face-centered cubic Au, substitutional Cr dopant
functional: RPBE
local magnetic moment on the solute atom: 3.8 μB
total magnetization change on defect formation: 4.2 μB

(21-32) twin boundary in WC-type WC
functional: PBEsol + Landauer transport
remark: the same calculation in r2SCAN missed its lab check on pure metals' clean boundaries
area-specific resistance: 7.23 fΩ m²
mean electron reflectance: 69.0 %
Landauer conductance per unit area: 0.09537 ×10¹⁵ S/m²

gaseous CH2ClBr, name: bromochloromethane
functional: binary-encounter-Bethe (BEB) theory on Hartree-Fock orbitals with an ωB97M-V threshold
remark: not checked against measurements
total electron-impact ionization cross section Q_ion(12 eV): 0.374 Å²
total electron-impact ionization cross section Q_ion(15 eV): 1.68 Å²
total electron-impact ionization cross section Q_ion(20 eV): 3.98 Å²
total electron-impact ionization cross section Q_ion(30 eV): 7.04 Å²
total electron-impact ionization cross section Q_ion(50 eV): 9.39 Å²
total electron-impact ionization cross section Q_ion(70 eV): 9.74 Å²

amorphous In-Ga-Zn-O (In:Ga:Zn = 2:2:1), O atom (of a hydroxyl; neighbours Ga at 1.89 Å (which has 4 O), In at 2.17 Å (6 O); H at 0.994 Å; 0.99 Å from the defect) at interstitial H (charge +1; as a hydroxyl; nearest metals Ga at 2.4 Å, In at 2.5 Å, Ga at 2.7 Å, Ga at 2.8 Å and In at 3.2 Å)
functional: DFT (r2SCAN)
remark: such values missed their lab check; a learned potential made the glass; the sign means little, as η is near 1
¹⁷O quadrupolar coupling constant C_Q: 5.17 MHz
electric-field-gradient (EFG) asymmetry η: 0.94